Calculated properties

HSE06 run on CoNiPt2 [P-6m2], on the lattice of CoNiCu2 finished: calculated energy gap = 0.0 eV
HSE06 run on In1 N1, strained +3.38% in shear between [1-100] and [11-20] finished: calculated energy gap = 0.7 eV; vs observed: unstrained In1 N1 (wurtzite, P63mc): band gap 0.7 eV (298 K, approximate)
HSE06 run on Rh1 Si2 Zn1 [P4/nmm], uniaxial strain ε = +3% along [010] finished: calculated energy gap = 0.0 eV
r2SCAN+rVV10 run on Ti12Cu3Ni [I4/mmm] finished: calculated energy gap = 0.0 eV